Simulation summary

With r²SCAN, we obtain for tetragonal In (space group I4/mmm, no. 139) (body-centred tetragonal structure, in tension along [110], other stresses relaxed) (remark: in r2SCAN the structure is unstable, or nearly so, even before it's strained) a shortest In-In distance (among the unstrained crystal's neighbours, at the highest stress) of 3.27 Å and a longest In-In distance (among the unstrained crystal's neighbours, at the highest stress) of 3.40 Å.